Simulation summary

crystal; space group; method; result
tetragonal Zn2SbI; No. 115; r2SCAN; electronic part of the relative permittivity at the r²SCAN level 7.80
Hg3WF6; P-31m; rev-vdW-DF2; enthalpy of formation -1.89 eV atom⁻¹
tetragonal InHgNb4Ti2; No. 123; r2SCAN; calculated E_g 0.00 eV
orthorhombic FeLi4As2; No. 28; HSE06; "maximum local moment m_max 3.38 Bohr magnetons; magnetisation μ_0M 0.00 T"